With G0W0@r²SCAN + r²SCAN+rVV10 relaxation energies, we obtain for Ir_Mo in hexagonal MoTe2 (remark: spin-orbit coupling matters here, and is left out; less sure for a partly filled d or f shell; not converged with the cell's size; not checked against measurements) a transition level above valence band (+1/0) of 0.45 eV.
Calculations on Cl on O's site next to a vacancy of O in Cu2O (Pn-3m) (in its lowest form at each charge) with DFT-HSE06 (remark: one charge is only metastable; not checked against measurements) yield a transition level above valence band (+1/0) of 1.52 eV, a pressure coefficient of the transition level's height above the valence band (+1/0) of -60 meV/GPa and a pressure coefficient of the transition level's depth below the conduction band (+1/0) of 84 meV/GPa.
With dielectric-dependent range-separated hybrid r²SCAN, we obtain for substitutional Al on the P site in freestanding single-layer black phosphorus (remark: such values missed their lab check) a transition level above valence band (0/-1) of 1.90 eV, a transition level below conduction band (0/-1) of 0.25 eV and a transition level relative to the vacuum level (0/-1) of -3.86 eV.
With G0W0@r²SCAN + r²SCAN relaxation energies, we obtain for Cr_Zr in ordered Hf0.5Zr0.5O2 (Cmmm, no. 65) (remark: less sure for a partly filled d or f shell; the host's gap may be too narrow; not converged with the cell's size; not checked against measurements) a transition level above valence band (+2/+1) of 0.86 eV.